Within mBJ, Ga3AlSb4 in Pmm2 (+0.75% uniaxial strain along [010]) is found to have a m$_{e}$* of 0.15 m_0.
Ga4 S2 Se1 Te1 in #156 (biaxially strained by +0.8% in the (0001) plane) was studied in PBE+D3(BJ) (remark: doubtful: the gap is so narrow that the bands may be inverted), where its m$_{e}$* equals 0.13 m_0.
LiGaO$_{2}$ (lithium gallate) in P4/mmm was studied in LAK, where its m$_{e}$* equals 0.22 m_0.
InSc$_{2}$AlN$_{4}$ in P$\bar{4}$m2 (biaxially strained by +1.5% in the (001) plane) was studied in r2SCAN, where its m$_{e}$* equals 0.31 m_0.